Task: estimate the LAK result for Al2SnSe (I-42d).
Answer: E_form -0.23 eV atom⁻¹

Task: estimate the MACE-MPA-0 (machine-learned potential) result for Pb2Sn2HgS5 (R3m).
Answer: E_form -0.37 eV atom⁻¹

Task: estimate the OFR2 result for PtAgF6 (C2/m) (remark: doubtful: it includes the strain energy of another functional's geometry).
Answer: E_form -1.25 eV atom⁻¹

Q: What does revTPSS give for Mo2IrCo5 (Amm2) (remark: doubtful: it includes the strain energy of another functional's geometry)?
A: The E_form is -0.08 eV atom⁻¹.

Q: What does DFT (LDA) give for Pb3Cd2Te5 (R-3m) (remark: doubtful: it includes the strain energy of another functional's geometry)?
A: The E_form is -0.30 eV atom⁻¹.

Task: estimate the PBEsol+D3 result for Ga3Al2As4Sb (Cm) (remark: doubtful: it includes the strain energy of another functional's geometry).
Answer: E_form -0.30 eV atom⁻¹

Q: What does r²SCAN+rVV10 give for PtTaF6 (C2/m)?
A: The E_form is -2.47 eV atom⁻¹.

Q: What does HSE06+D3(BJ) give for TiPt4S4Se6 (P3m1) (remark: doubtful: it includes the strain energy of another functional's geometry)?
A: The E_form is -0.63 eV atom⁻¹.